HgZnSe<sub>2</sub> in P3m1, P3m1 order with 38% unlike pairs by DFT (PBE) → energy relative to the P3m1 order with 25% unlike pairs -0.765 meV/atom
TiSiC2 in P3m1, P3m1 order with 38% unlike pairs by DFT (r2SCAN) (remark: doubtful: it includes the strain energy of another functional's geometry) → energy relative to the P3m1 order with 25% unlike pairs 25.63 meV/atom
SnSiC<sub>2</sub> in P6<sub>3</sub>mc, P3m1 order with 50% unlike pairs by DFT (PBEsol) → energy relative to the P3m1 order with 25% unlike pairs -8.678 meV/atom
In4TeSeS2 in P3m1, #156, 12% unlike-species pairs, P3m1 ordering by DFT-LDA (remark: doubtful: it includes the strain energy of another functional's geometry) → energy relative to the P3m1 order with 25% unlike pairs -0.641 meV/atom